formula, space group, system, functional, HSE06 band gap of the band structure used [eV]
SnSi2Te6, C2/c, "temperature: 600, bands: hse06, carriers: holes, doping: 19", r²SCAN's bands fitted to HSE06's (without spin-orbit coupling), 1.17
ordered Cd0.25Zn0.75Se, Pmn21, "temperature: 600, bands: hse06, carriers: holes, doping: 19", r²SCAN's bands fitted to HSE06's (without spin-orbit coupling), 2.11